| Formula | Symmetry | System | Theory | Result |
|---|---|---|---|---|
| L12 PdCu3 | Pm-3m | -4.5% equibiaxial strain in (001) | MEAM (force field) | energy relative to the unstrained structure 26.07 meV per atom; average in-plane stress (σ_xx + σ_yy)/2 (tensile > 0) -8.566 GPa |
| Hg6SSe2Te3 | P3m1 | sheared by +1.8% between the [0001] and [1-100] axes | PET-OMat-S (machine-learned potential) | energy relative to the unstrained structure 0.382 meV per atom; shear stress τ 0.209 GPa |